Calculated properties

According to r2SCAN0, Al6P2AsSb3 (space group P3m1) has a theoretical smallest valence-to-conduction band gap at the same k-point of 1.826 eV. At the SOGGA11-X level, GaIn5P4Sb2 (space group Pmm2) shows a theoretical smallest valence-to-conduction band gap at the same k-point of 2.157 eV. At the r2SCAN meta-GGA level, dolomite-type C2CdMgO6 (-3% axial strain in the [11-20] direction) shows a theoretical smallest valence-to-conduction band gap at the same k-point of 5.274 eV. At the r2SCAN meta-GGA level, F2O9Pb2Ti4 (space group C2/m) (+2% biaxial (010) strain at constant perpendicular cell length) shows a theoretical smallest valence-to-conduction band gap at the same k-point of 2.967 eV. According to HSEsol, BiCl6Tl (space group R-3m) has a theoretical smallest valence-to-conduction band gap at the same k-point of 1.855 eV. According to DD-r2SCANH, Ag2LaS4Y (space group I-4m2) has a theoretical smallest valence-to-conduction band gap at the same k-point of 3.097 eV. According to DD-r2SCANH, GaInAl2N4 (space group C2/m) (on the lattice of ScInAl2N4) has a theoretical smallest valence-to-conduction band gap at the same k-point of 3.354 eV. According to DD-RSH-CAM, C3H6MoN2O6 (space group P21/m) has a theoretical smallest valence-to-conduction band gap at the same k-point of 6.019 eV. At the DD-RSH-CAM level, C8H24In2N2 (space group P21/c) (with the lattice vectors of C8H24Al2N2) shows a theoretical smallest valence-to-conduction band gap at the same k-point of 7.448 eV. At the DFT-LDA level, Hf2O6SnZn (space group R3) shows a theoretical smallest valence-to-conduction band gap at the same k-point of 3.134 eV. At the LAK level, hexagonal lanthanum sesquioxide (-2% axial strain in the [11-20] direction) shows a theoretical smallest valence-to-conduction band gap at the same k-point of 4.441 eV. In the lab, La2O3 (C-form, Ia-3) shows an optical gap of 5.6 eV (film, onset of strong absorption, UV absorption edge). At the DD-RSH-CAM level, Bi2O9Si3 (space group P63/m) (at a pressure of 2 GPa) shows a theoretical smallest valence-to-conduction band gap at the same k-point of 6.394 eV. At the GGA-PBEsol level, Lu6TeO12 (space group R-3) shows a theoretical smallest valence-to-conduction band gap at the same k-point of 2.466 eV. At the HSE06+D3 level, C3H3BrN2O3 (space group P21/m) shows a theoretical smallest valence-to-conduction band gap at the same k-point of 4.316 eV. At the HSE06 hybrid DFT level, Cd3Mg2S3Te2 (space group I-4m2) shows a theoretical smallest valence-to-conduction band gap at the same k-point of 1.913 eV. At the DD-RSH-CAM level, TiCl2 (titanium(II) chloride) (space group Fmm2) ((010) plane strained biaxially by +0.5%) shows a theoretical smallest valence-to-conduction band gap at the same k-point of 1.511 eV.